Computed values

Task: estimate the r²SCAN result for the (01-11) surface plane of trigonal Dy2O2(CN2) [P-3m1, no. 164].
Answer: surface energy σ 0.8 J/m^2

Q: What does r²SCAN, from the optical spectrum give for trigonal Fe3Co4Ge2 [P-3m1, no. 164]?
A: The free-carrier plasma frequency ωp is 5.67 eV.

Q: What does r²SCAN+rVV10 give for Dy3Ni6Ga2 [Im-3m]?
A: The shear modulus G is 60 GPa and the elastic modulus is 154 GPa.

Q: What does r²SCAN give for the (112) surface of SmAuSb2 [P4/nmm]?
A: The work function φ is 4.4 eV.